DFT results

## hexagonal ditantalum nitride [#162]
r2SCAN results
net spin moment: 0.00 μB per atom

## monoclinic AgVF4 [#14]
r2SCAN+U results
cell volume per atom: 13.6 Å^3/atom

## tetragonal Ho5In3 [#97]
r2SCAN results
formation energy per atom: -0.49 eV per atom

## K2Cu2TiSe4 [P222]
r2SCAN results
cell volume per atom: 24.4 Å^3/atom

## triclinic NH2Se2Br2 [#2]
r2SCAN+D4 results
net spin moment: 0.00 μB per atom

## orthorhombic LiCoN [#62], double counting: following, kelvin: 600
PBEsol+DMFT at 600 K, paramagnetic results
DMFT gap in the paramagnetic phase: 0.0 eV
effective mass enhancement from dynamical mean-field theory: 1.5
γ per formula unit (DMFT): 6.3 mJ/(mol K²)
max. long-lived local moment mz (DMFT, PM phase): 0.3 μ_B
max. local √⟨m_z²⟩ (DMFT): 1.60 μ_B

## tetragonal calcium nitride [#139]
r2SCAN results
cell volume per atom: 18.9 Å^3/atom

## AgInOCl2 [Pmmn]
HSE06 results
calculated lowest direct bandgap: 2.52 eV

## monoclinic RbAuCl2 [#12]
r2SCAN+rVV10 results
calculated energy gap: 3.47 eV

## cubic lithium barium fluoride [#221]
r2SCAN+rVV10 results
calculated energy gap: 7.37 eV
experimental value: band gap 9.8 eV

## hexagonal HfW4C5 [#194]
r2SCAN results
net spin moment: 0.00 μB per atom

## tetragonal LuY2Ge2 [#127]
r2SCAN results
D_calc: 6.96 g/cm³
cohesive energy per atom: 4.96 eV per atom
density of states at the Fermi energy: 0.712 per eV per atom

## Hf2Zr3O10 [Imm2]
HSE06 results
calculated energy gap: 5.58 eV

## tetragonal Tl2CuGaF6 [#139], no spin
r2SCAN+U results
cell volume per atom: 15.2 Å^3/atom

## 1T-titanium diselenide [#164]
r2SCAN+D4 results
formation energy per atom: -1.31 eV per atom

## trigonal CsRu(PO4)2 [#164]
r2SCAN results
formation energy per atom: -1.95 eV per atom

## trigonal beryllium carbonate [#152]
r2SCAN+rVV10 results
cell volume per atom: 8.6 Å^3/atom

## cubic NaBaBi [#216]
r2SCAN+rVV10 results
D_calc: 4.80 g/cm³
ΔE vs. competing phases: 100 meV/atom
cohesive energy per atom: 2.84 eV per atom

## tetragonal Rb2OsO4 [#139]
r2SCAN+rVV10 results
formation energy per atom: -1.51 eV per atom

## Hf2MnFe4Pt [Fd-3m]
r2SCAN results
largest atomic magnetic moment: 3.64 μ_B
magnetic polarization J: 1.20 T
spin polarization ratio at the Fermi energy (absolute value): 51 %
E(lowest non-FM order) − E(FM): 82 meV per magnetic atom

## BaBe2Si2O7 [Pmn21]
HSE06 results
calculated energy gap: 7.64 eV

## La2PtO2 [I4/mmm]
HSE06 results
cell volume per atom: 20.2 Å^3/atom

## trigonal thallium hexafluorogermanate [#164]
PBE0 results
formation energy per atom: -2.36 eV per atom

## WReOsB [Cmc21]
r2SCAN results
D_calc: 19.03 g/cm³
ΔE vs. competing phases: 75 meV/atom
cohesive energy per atom: 7.62 eV per atom
density of states at the Fermi energy: 0.57 per eV per atom